monoclinic ZrO2 (P21/c), Be on Zr's site, charge -2
functional: r²SCAN
net atomic charge from Bader analysis for one Zr atom 3.3 Å from the center of the defect: 2.66 e
net atomic charge from Bader analysis for one Zr atom 3.4 Å from the center of the defect: 2.66 e
net atomic charge from Bader analysis for one O atom 3.4 Å from the center of the defect: -1.36 e
net atomic charge from Bader analysis for one Zr atom 3.5 Å from the center of the defect: 2.64 e
net atomic charge from Bader analysis for one Zr atom 3.6 Å from the center of the defect: 2.66 e
net atomic charge from Bader analysis for one Zr atom 3.8 Å from the center of the defect: 2.66 e

ordered Hf$_{0.5}$Zr$_{0.5}$O$_2$ (Pc), ($\mathrm{C_{O}}$–$\mathrm{F_{O}}$) defect complex, polar orthorhombic phase, Hf and Zr in alternate (001) planes, charge +1, on the O site with 2 Zr at 2.04 to 2.16 Å and 1 Hf at 2.13 Å and the O site with 2 Hf at 2.04 to 2.13 Å and 1 Zr at 2.17 Å, atom: Zr with 5 O at 2.06 to 2.14 Å, 1 C at 2.15 Å and 1 F at 2.46 Å, 2.2 Å from the defect
functional: r²SCAN
net Bader charge on Zr in the ground state: 2.51 e
defect-induced change in the Bader charge on zirconium: -0.16 e